Within the study of doping limits (r2SCAN+rVV10, against HSE06's band edges), Ga12SbAs4P7 (space group Cm) is found to have a p-type pinning level E_pin − E_VBM of -1.16 eV and an EC − EF at the n-type doping limit of 0.00 eV.
Within the study of doping limits (r2SCAN, against HSE06's band edges), MgZnSiO4 (space group Pnma) is found to have a p-type pinning level E_pin − E_VBM of 0.90 eV and an EC − EF at the n-type doping limit of 0.95 eV.
cadmium tin phosphide chalcopyrite was studied in the study of doping limits (r2SCAN, against HSE06's band edges), where its p-type pinning level E_pin − E_VBM equals 0.15 eV and its EC − EF at the n-type doping limit equals -0.38 eV.
GeSi4H2 (space group Cmcm) was studied in the study of doping limits (r2SCAN+rVV10, against HSE06's band edges), where its p-type pinning level E_pin − E_VBM equals -1.00 eV and its EC − EF at the n-type doping limit equals -0.27 eV.